Simulation summary

According to binary-encounter-Bethe (BEB) theory on Hartree-Fock orbitals with an ωB97M-V threshold, gaseous ScCl3(AsH3) (name: (arsine)trichloroscandium) (remark: not checked against measurements; Hartree-Fock's electronic state may differ from DFT's) has a maximum total EI cross section of 17.2 Å² and an electron energy at the ionization cross section maximum of 68 eV.
According to binary-encounter-Bethe (BEB) theory on Hartree-Fock orbitals with an ωB97M-V threshold, gaseous MoCl3(OiPr) (name: trichloro(isopropoxo)molybdenum) (remark: not checked against measurements; Hartree-Fock's electronic state may differ from DFT's) has a 70 eV total electron ionisation (EI) cross-section of 21.3 Å², a 100 eV total electron ionisation (EI) cross-section of 21.0 Å², a 200 eV total electron ionisation (EI) cross-section of 16.9 Å², a 500 eV total electron ionisation (EI) cross-section of 10.0 Å² and a 1000 eV total electron ionisation (EI) cross-section of 6.08 Å².
At the r2SCAN+rVV10 level, Mo(CO)6 adsorbed on bare Pt(111) (1.07 nm² cell) (remark: a lower, reacted state exists; its electronic state is in doubt) shows an energy of molecular adsorption, with negative values meaning bound of -2.95 eV.
At the DFT-r2SCAN level, a Ga atom (bonded to 5 O; 3.75 Å from the defect) at an O vacancy (charge +2; the missing O was bonded to 3 In; nearest metals In at 1.9 Å, In at 2.3 Å, In at 2.3 Å, Ga at 3.0 Å and Ga at 3.5 Å) in amorphous InGaZnO4 (cooled at 3 K/ps) (remark: not checked against measurements; a learned potential made the glass; without the cell's charged background, about 0.2 eV higher per unit of positive charge; with the core hole its sign may differ) shows an initial-state contribution to the Ga 1s binding energy shift from the average over Ga atoms in the defect-free film of 0.23 eV and an initial-state contribution to the Ga 1s binding energy shift, referenced to the same atom with no defect present of 0.17 eV.
According to r2SCAN + defect scattering theory, substitutional lithium in Ta (Im-3m, #229) has a residual resistivity per atomic percent in the dilute limit of 4.63 μΩ cm per at.%.
At the B2GP-PLYP-D3(BJ)//ωB97X-D3(BJ) level, the gas-phase dissociative ionization e⁻ + ZnEt(NHMe) → ZnEt⁺ + NHMe + 2 e⁻ (remark: not checked against measurements) shows a thermochemical threshold E_th(0 K) of 10.10 eV.
According to PBEsol + defect scattering theory, off-center Ni_Ti in Si2 Ti1 (Cmcm, #63) (remark: not checked against measurements) has an isotropic average of the dilute-limit defect resistivity per at.% of 95.7 μΩ cm per at.%.
According to DD-PBE0 on HSE06 geometries, N on O's site next to a vacancy of Al in α-Al2O3 (R-3c) (charge -3, spin 1/2, about C1 symmetry, nucleus: Al with 1 N at 1.82 Å and 5 O at 1.89 to 2.01 Å, 1.82 Å from the atom with the most spin) (remark: the isotropic part lacks core polarization) has an a_iso(²⁷Al) of -41.2 MHz and a ²⁷Al dipolar hyperfine coupling b (A_∥ = a_iso + 2b) of -0.91 MHz.